[r²SCAN] amorphous InGaZnO4 of low density (5.53 g/cm³), Zn atom (bonded to 4 O and 1 H; to 4 O without the defect; 1.81 Å from the defect) at an O vacancy holding two H (charge 0; as two H on metals; the missing O was bonded to 3 In and 1 Ga; nearest metals Ga at 1.9 Å, In at 2.3 Å, In at 2.4 Å, In at 2.8 Å and In at 3.6 Å) (remark: such values missed their lab check; a learned potential made the glass; includes a lasting rearrangement of the glass; the sign means little, as η is near 1): ⁶⁷Zn NQCC (C_Q) = -6.9 MHz, η_Q = 0.98